Q: What does r2SCAN meta-GGA give for tetragonal Cu₄FePd₁₅ in P4/mmm, No. 123?
A: The net magnetic moment μ is 0.00 μB/atom.

Q: What does HSE06 hybrid DFT give for triclinic Cu₂SeSnTe₃Zn in P1, No. 1?
A: The net magnetic moment μ is 0.00 μB/atom.

Q: What does r2SCAN meta-GGA give for Al4C2SeS in P21?
A: The net magnetic moment μ is 0.00 μB/atom.

Q: What does r²SCAN+rVV10 give for orthorhombic S₃SnSr in Pnma, No. 62?
A: The net magnetic moment μ is 0.00 μB/atom.

Task: estimate the r2SCAN meta-GGA result for PrPt2Al3 in C2/m (remark: 4f moments left out).
Answer: net magnetic moment μ 0.00 μB/atom

Q: What does r²SCAN+rVV10 give for Ba2HfTiO6 in Fm-3m?
A: The net magnetic moment μ is 0.00 μB/atom.

Q: What does r²SCAN+rVV10 give for orthorhombic InSbSe in Pnma, No. 62?
A: The net magnetic moment μ is 0.00 μB/atom.

Q: What does r2SCAN meta-GGA give for cubic DyMg in Pm-3m, No. 221 (remark: 4f moments left out)?
A: The net magnetic moment μ is 0.00 μB/atom.

Q: What does r2SCAN meta-GGA give for monoclinic Ga₂Mn₃O₈ in C2/m, No. 12?
A: The net magnetic moment μ is 0.00 μB/atom.

Task: estimate the r²SCAN+rVV10 result for tetragonal Cl₂Cs₄Se in I4₁/amd, No. 141.
Answer: net magnetic moment μ 0.00 μB/atom

Task: estimate the r2SCAN meta-GGA result for monoclinic N₂Zr₅ in C2/c, No. 15.
Answer: net magnetic moment μ 0.00 μB/atom

Task: estimate the HSE06 hybrid DFT result for monoclinic AlCuSTe in Cc, No. 9.
Answer: net magnetic moment μ 0.00 μB/atom

Task: estimate the r²SCAN+rVV10 result for tetragonal GaNaSe₄Zn₂ in I-42m, No. 121.
Answer: net magnetic moment μ 0.00 μB/atom

Task: estimate the r²SCAN+rVV10 result for orthorhombic AsSe₄Y₅ in Immm, No. 71.
Answer: net magnetic moment μ 0.00 μB/atom

Q: What does r²SCAN+U+rVV10 give for triclinic Bi₂NiO₁₂Pb₂Ti₃ in P1, No. 1?
A: The net magnetic moment μ is 0.00 μB/atom.

Q: What does r²SCAN0 give for CaO2 in C2/c?
A: The net magnetic moment μ is 0.00 μB/atom.

Task: estimate the r²SCAN+rVV10 result for 2H-stannic sulfide in P-3m1, No. 164.
Answer: net magnetic moment μ 0.00 μB/atom

Q: What does r2SCAN meta-GGA give for orthorhombic Ca₃Ga₃Ni₂ in Cmcm, No. 63?
A: The net magnetic moment μ is 0.00 μB/atom.

Task: estimate the r2SCAN meta-GGA result for monoclinic Al₂Si₄Tc₃ in C2, No. 5.
Answer: net magnetic moment μ 0.00 μB/atom

Q: What does r2SCAN meta-GGA give for tetragonal Al₄CuPd₂ in P4/mmm, No. 123?
A: The net magnetic moment μ is 0.00 μB/atom.

Q: What does r²SCAN+D4 give for rhombohedral BiSb₃Te₆ in R3m, No. 160?
A: The net magnetic moment μ is 0.00 μB/atom.

Q: What does DFT (PBEsol) give for hexagonal Hf₆NiSb₂ in P-62m, No. 189?
A: The net magnetic moment μ is 0.00 μB/atom.

Task: estimate the r²SCAN+rVV10 result for MgAl2Se4 in I-4.
Answer: net magnetic moment μ 0.00 μB/atom

Q: What does r²SCAN+rVV10 give for cubic Cs₃SbSe₃ in P2₁3, No. 198?
A: The net magnetic moment μ is 0.00 μB/atom.

Q: What does revTPSS give for A15 IrMo₃?
A: The net magnetic moment μ is 0.00 μB/atom.

Q: What does r2SCAN meta-GGA give for NaBaMn4As4 in P4/mmm?
A: The net magnetic moment μ is 0.00 μB/atom.

Q: What does r2SCAN meta-GGA give for monoclinic C₄Ta₅ in C2/m, No. 12?
A: The net magnetic moment μ is 0.00 μB/atom.

Q: What does DFT (PBEsol) give for AlHf23N12 in Pmm2?
A: The net magnetic moment μ is 0.00 μB/atom.

Q: What does r2SCAN meta-GGA give for SrMgAg2 in Pmma?
A: The net magnetic moment μ is 0.00 μB/atom.

Task: estimate the r²SCAN+rVV10 result for ScTaN2 in P63/mmc.
Answer: net magnetic moment μ 0.00 μB/atom

Q: What does r²SCAN+rVV10 give for CsICl2 in R-3m?
A: The net magnetic moment μ is 0.00 μB/atom.

Task: estimate the r2SCAN meta-GGA result for defect chalcopyrite zinc selenogallate.
Answer: net magnetic moment μ 0.00 μB/atom